We ran r²SCAN+rVV10 on the reaction Ru(EtCp)(dmpd) → C14H19Ru* + H* (by C-H scission; Ru(EtCp)(dmpd) = (2,4-dimethylpentadienyl)(ethylcyclopentadienyl)ruthenium) at a full inhibitor layer of ethanol (bound by EtOH → C2H5O* + ½ H2; 5.7 per nm²), less one molecule per cell, on bare Ru(0001) surface (A = 1.57 nm² per cell) (remark: the inhibitors move aside, over an unknown barrier) and found that its atoms-in-molecules (AIM) charge of the reacting Ru atom at the transition state is 0.08 e, its atoms-in-molecules (AIM) charge of the reacting C atom at the transition state is -0.15 e and its atoms-in-molecules (AIM) charge of the reacting H atom at the transition state is -0.03 e.